GdPtSb [F-43m] was studied in r2SCAN, where its one-dimensional rms displacement of Gd atoms at 0 K equals 0.031 angstrom, its one-dimensional rms displacement of Pt atoms at 0 K equals 0.033 angstrom and its one-dimensional rms displacement of Sb atoms at 0 K equals 0.034 angstrom.
hexagonal Y3MnInS7 [P63] was studied in r2SCAN, where its one-dimensional rms displacement of Y atoms at 0 K equals 0.043 angstrom, its one-dimensional rms displacement of Mn atoms at 0 K equals 0.050 angstrom, its one-dimensional rms displacement of In atoms at 0 K equals 0.040 angstrom and its one-dimensional rms displacement of S atoms at 0 K equals 0.052 angstrom.
orthorhombic SrAl$_{2}$Se$_{2}$S$_{2}$ [Cccm] was studied in r²SCAN+rVV10, where its one-dimensional rms displacement of Sr atoms at 0 K equals 0.047 angstrom, its one-dimensional rms displacement of Al atoms at 0 K equals 0.052 angstrom, its one-dimensional rms displacement of Se atoms at 0 K equals 0.044 angstrom and its one-dimensional rms displacement of S atoms at 0 K equals 0.054 angstrom.
beta-ZnB4O7 was studied in r2SCAN, where its one-dimensional rms displacement of Zn atoms at 0 K equals 0.039 angstrom, its one-dimensional rms displacement of B atoms at 0 K equals 0.048 angstrom and its one-dimensional rms displacement of O atoms at 0 K equals 0.047 angstrom.
Within r²SCAN+rVV10, monoclinic Rh$_{2}$Te$_{2}$IBr [Cm] is found to have a one-dimensional rms displacement of Rh atoms at 0 K of 0.036 angstrom, a one-dimensional rms displacement of Te atoms at 0 K of 0.036 angstrom, a one-dimensional rms displacement of I atoms at 0 K of 0.039 angstrom and a one-dimensional rms displacement of Br atoms at 0 K of 0.046 angstrom.
Within r²SCAN+rVV10, AgGaGeSe4 [I-4] is found to have a one-dimensional rms displacement of Ag atoms at 0 K of 0.052 angstrom, a one-dimensional rms displacement of Ga atoms at 0 K of 0.045 angstrom, a one-dimensional rms displacement of Ge atoms at 0 K of 0.043 angstrom and a one-dimensional rms displacement of Se atoms at 0 K of 0.046 angstrom.
Within r2SCAN, cubic HoN [Fm$\bar{3}$m] is found to have a one-dimensional rms displacement of Ho atoms at 0 K of 0.029 angstrom and a one-dimensional rms displacement of N atoms at 0 K of 0.055 angstrom.
SrCa2WN4 [Pbca] was studied in r2SCAN, where its one-dimensional rms displacement of Sr atoms at 0 K equals 0.043 angstrom, its one-dimensional rms displacement of Ca atoms at 0 K equals 0.047 angstrom, its one-dimensional rms displacement of W atoms at 0 K equals 0.028 angstrom and its one-dimensional rms displacement of N atoms at 0 K equals 0.062 angstrom.